Simulation summary

We ran r2SCAN+rVV10 on the reaction Mo(CO)6 → Mo(CO)5* + CO at a full inhibitor layer of butanoic acid (bound by nPrCOOH + OH* → C4H7O2* + H2O; 3.4 per nm²), less one molecule per cell, on amorphous SiO2 with 4.1 OH per nm² (1.45 nm² cell) (remark: one patch of a glass that a learned potential made; the slab has a lower form) and found that its Bader charge of the reacting O atom at the transition state is -1.49 e, its Bader charge of the reacting Mo atom at the transition state is 1.47 e and its Bader charge of the reacting C atom at the transition state is 1.11 e.

When the reaction [C5H13O2Si]* + Ru(tmm)(CO)3 → [C5H13O2Si]Ru(tmm)(CO)2* + CO (Ru(tmm)(CO)3 = tricarbonyl(trimethylenemethane)ruthenium) at a full inhibitor layer of trimethoxy(propyl)silane (bound by Si(nPr)(OMe)3 + H* → SiC5H13O2* + CH4O; 2.5 per nm²), less one molecule per cell, on a-HfO2 with an OH site density of 6.7 sites/nm² (1.19 nm² cell) is calculated with r2SCAN+rVV10 (remark: an unconfirmed saddle; one patch of a glass that a learned potential made), the Bader charge of the reacting O atom at the transition state is -1.41 e, the Bader charge of the reacting Ru atom at the transition state is 0.89 e and the Bader charge of the reacting C atom at the transition state is 1.11 e.

When the reaction O-H* + MoO2Cl2 → O-MoO2Cl* + HCl at a full inhibitor layer of butylphosphonic acid (bound by BuPO3H2 + OH* → PC4H10O3* + H2O; 5.4 per nm²), less one molecule per cell, on a-Al2O3 with an OH site density of 7.2 sites/nm² (1.11 nm² cell) is calculated with r2SCAN+rVV10 (remark: one patch of a glass that a learned potential made; the reference layer relaxed to a lower form; the slab has a lower form), the Bader charge of the reacting O atom at the transition state is -1.38 e, the Bader charge of the reacting H atom at the transition state is 0.40 e, the Bader charge of the reacting Mo atom at the transition state is 2.66 e and the Bader charge of the reacting Cl atom at the transition state is -0.42 e.